With DFT (PBEsol), we obtain for a neutral C vacancy (site 2 of 2) in TiMoC [R3m] (24-atom cell) a density of states within about 0.4 eV of the Fermi level of 0.752 states/eV per atom. Calculations on the Hf-Ti-Mn compound HfTi$_3$Mn$_2$ [P4/mmm] with PET-OMat-S (machine-learned potential) yield a bulk modulus of 124 GPa. With r²SCAN+D3(BJ)-ATM, we obtain for a Cl substitutional on C in Hf$_3$CSb [Cmcm] (site fraction 1/6) a density of states within about 0.4 eV of the Fermi level of 0.373 states/eV per atom. With DFT-LDA, we obtain for Au substituting for Cu (6-fold site) in SrPtCu4 [P-6m2] (1 in 24) a density of states within about 0.4 eV of the Fermi level of 0.284 states/eV per atom.